DFT results

We ran LC-ωPBE-D3(BJ)/SMD//B3LYP-D4 on the aqueous cleavage of the Sc-O bond of ScF2(H2O)-OSc(OH)2(H2O) (a cluster model of Sc2O3) by OH⁻ (3 further explicit waters, etchant at 1 mol/L, hydrolysis) (remark: this method missed its lab check; the change with temperature is unreliable; the metal has fewer neighbors than in many solids, so may react far more easily than its film; the metal may hold too few waters; ωB97M-V's barriers on metals are below measured ones; forms with a further bridge, which can be much lower, were left out) and found that its lg(k/s⁻¹) per bond from Eyring theory at 80 °C and c(etchant) = 1 mol/L is 7.4.